Calculated properties

DFT-LDA predicts that a rutile TiO₂ supercell (8 formula units) with 2 V substituting for Ti and 2 N for O (lowest-energy configuration found, relaxed to zero stress, space group P1, parent rutile axes with a ≤ b) (remark: the same calculation in r2SCAN+rVV10 missed its lab check; the cell is polar, so this may be a frozen ferroelectric's response; undoped rutile TiO2 comes out much too soft) has a soft-mode wavenumber along a of 202 1/cm, a soft-mode frequency along the b axis of 82 1/cm, a frequency of the c-polarised soft phonon of 82 1/cm, a relative weight of the soft mode in the phonon part of the permittivity (E ∥ a) of 0.43, a Δε_soft/ε_ion along b of 0.11 and a fractional soft-mode contribution to ε_ion along c of 0.12.

HSE06-D3(BJ)//r²SCAN+rVV10 predicts that the etch step (*Si)(*SiH)2SiH + CF2(g) → (*Si)(*SiH)SiH-CF2-*SiH (CF2 inserting into the Si-Si chain bond) on Si(110), with one H on each top Si atom (1.25 nm² cell) (remark: its k-points omit Γ, so the gap may be too wide) has a calculated initial thin-slab band gap including surface states of 2.51 eV, a slab HOMO energy vs. vacuum before the reaction step of -5.54 eV, an E_LUMO − E_vac of the slab before reaction of -3.03 eV, a calculated electronic gap of the thin slab model at the TS geometry, counting surface states of 2.08 eV and a calculated thin-slab energy gap with the products still on the surface, taking surface states into account of 2.49 eV.

PBE0-D3(BJ)//ωB97X-D3(BJ) gives gaseous TiCl⁻ (triplet, anion of: titanium monochloride) (remark: the singlet is spin-contaminated, so the true gap is probably about twice this) a ΔE(triplet → singlet) excluding zero-point energy of 0.47 eV.

RPBE + a Boltzmann size-effect model predicts that L10 PdCd (single-crystalline, specularity parameter p = 0, average over crystal orientations) (remark: not checked against measurements; its bulk resistivity comes from a calculation that missed its lab check) has an electrical resistivity as a 5 nm thin film at 295 K of 15.8 μΩ cm, an electrical resistivity as a 10 nm thin film at 295 K of 10.4 μΩ cm, an electrical resistivity as a 20 nm thin film at 295 K of 7.39 μΩ cm and an electrical resistivity as a 50 nm thin film at 295 K of 5.39 μΩ cm.